Simulation summary

* elementary step AlH<sub>3</sub>Cl* + * → AlH<sub>2</sub>Cl* + H* on Ir(111): optB88-vdW//rev-vdW-DF2 (remark: this method puts whole depositions too far uphill; a bond is so stretched that an adsorbate may be little more than its pieces) surface reaction energy ΔE, each adsorbate in its own cell 0.00 eV
* reaction Ta(N(CH3)2)5(NH3)* → Ta(N(CH3)2)5* + NH3* on N-terminated ε-TaN(10-11): rev-vdW-DF2 (remark: this method puts whole depositions too far uphill) surface reaction energy ΔE, each adsorbate in its own cell -2.33 eV
* Si(100)-2×1:H, with a single H on every dimer atom, reaction Mo(C6H6)2 → Mo(C6H6)* + C6H6, slab cell with a surface area of 1.18 nm²: r2SCAN+rVV10 (remark: not checked against measurements; a structure isn't fully relaxed; other bonds change too) ΔE<sub>r</sub> for forming the adsorbed products from the non-interacting reactants 0.03 eV, reaction energy between isolated reactants and isolated products 0.41 eV
* the reaction CH2C(C)CC(CH)CH2* + O* → CH2C(C)CC(CH)CH* + OH* on Ru(10-15): r2SCAN+rVV10//rev-vdW-DF2 (remark: not checked against measurements) surface reaction energy ΔE, each adsorbate in its own cell 0.92 eV
* breakdown of Ti(NH<sub>2</sub>)(HI)I already adsorbed on N/Ti-terminated TiN(100) into Ti(NH<sub>2</sub>)I* and HI*: r2SCAN+rVV10//rev-vdW-DF2 (remark: this method puts whole depositions too far uphill) surface reaction energy ΔE, each adsorbate in its own cell 0.20 eV
* the reaction CH3NHC* → CH3NC* + H* on Cu(111): rev-vdW-DF2 (remark: not checked against measurements) surface reaction energy ΔE, each adsorbate in its own cell -0.03 eV
* a-SiO<sub>2</sub> (4.1 OH/nm²), reaction O-H* + Hf(NMe2)4 → O-Hf(NMe2)3* + HNMe2 (Hf(NMe2)4 = tetrakis(dimethylamido)hafnium) at a full inhibitor layer of tris(dimethylamino)(methyl)silane (bound by SiMe(NMe2)3 + H* → SiC5H15N2* + C2H7N; 1.4 per nm²), less one molecule per cell,, slab cell with a surface area of 1.45 nm²: rev-vdW-DF2//r2SCAN+rVV10 (remark: not checked against measurements; one patch of a glass that a learned potential made; other bonds change too; the slab has a lower form) ΔE<sub>r</sub> for forming the adsorbed products from the non-interacting reactants -2.66 eV, reaction energy between isolated reactants and isolated products -2.06 eV
* reaction Ru(chd)(CO)* → Ru(CO)* + chd* on Ru/Si-terminated CsCl-type RuSi(110), chd: 1,3-cyclohexadiene: rev-vdW-DF2 (remark: this method puts whole depositions too far uphill) surface reaction energy ΔE, each adsorbate in its own cell 0.97 eV